Calculated properties

transition-state theory on rev-vdW-DF2//r2SCAN+rVV10 (no better than guessing on published processes) run on uncovered TiN(100) compared with amorphous SiO2 having an OH density of 4.1 nm⁻², initial uptake of bis(cyclopentadienyl)ruthenium after the inhibitor butanal (100 Pa; a full layer wherever it stays), P_prec = 10 Pa (remark: this method missed its lab check on sticking probabilities; first steps on ideal surfaces, not a film's selectivity; one patch of a glass that a learned potential made; the limits are for a further step that takes 1 s or no time; the slab has a lower form; this approach missed its lab check on selectivity; uptake on TiN(100) is rough) finished: lower-bound estimate of the decadic logarithm of the uptake-rate ratio of TiN(100) to SiO2 at 150 °C = -34.3, lower-bound estimate of the decadic logarithm of the uptake-rate ratio of TiN(100) to SiO2 at 250 °C = -30.9, lower-bound estimate of the decadic logarithm of the uptake-rate ratio of TiN(100) to SiO2 at 350 °C = -28.6, upper limit of log10 of the uptake rate on TiN(100) over that on SiO2 at 150 °C = -22.0, upper limit of log10 of the uptake rate on TiN(100) over that on SiO2 at 250 °C = -18.6, upper limit of log10 of the uptake rate on TiN(100) over that on SiO2 at 350 °C = -16.3